Computed values

According to MACE-MPA-0 (machine-learned potential), hexagonal Hf₃Cr₂Al₃ (P6₃/mcm, no. 193) has a bulk modulus of 122 GPa.